Computed values

Calculations on MoGeSi (I4mm) with HISS (remark: without LO-TO splitting) yield a highest optical phonon frequency at Γ of 391 cm^-1.